DFT-r2SCAN run on non-crystalline InGaZnO4, O atom (bonded to 1 In, 2 Ga and 1 Zn; 3.68 Å from the defect) at interstitial H (charge -1; as a hydroxyl; nearest metals Zn at 2.4 Å, Zn at 2.5 Å, Ga at 2.5 Å, Ga at 2.5 Å and In at 2.8 Å) (remark: not checked against measurements; a learned potential made the glass; metals trap two of the electrons, and in HSE06 such forms are almost never as stable as charge +1; without the cell's charged background, about 0.2 eV higher per unit of positive charge; with the core hole its sign may differ) finished: initial-state O 1s core-level binding energy shift relative to the O average in the defect-free film = -0.41 eV, ΔE_B(O 1s, initial state) with respect to the same site in the defect-free cell = -0.17 eV